DFT results

When Ca4Cd4SiGe3 (space group I4mm) is calculated with HSE06 hybrid DFT, the excess enthalpy over a mechanical mixture of P4/nmm CaCdGe and P4/nmm CaCdSi is 0.250 meV/atom.